wurtzite AlN, point defect Li(Al), charge state 0, S = 1, approximately Cs symmetry
functional: PBEsol on HSE06 geometries
spin population summed over all Al atoms: 0.04 electrons
spin population summed over all Li atoms: 0.06 electrons
spin population summed over all N atoms: 1.91 electrons

corundum (Al2O3), point defect Ir(i), defect charge 0, electron spin 1/2, point symmetry ~C1
functional: HSE06
remark: this charge is never the stable one
spin population summed over all Al atoms: -0.01 electrons
spin population summed over all Ir atoms: 0.76 electrons
spin population summed over all O atoms: 0.26 electrons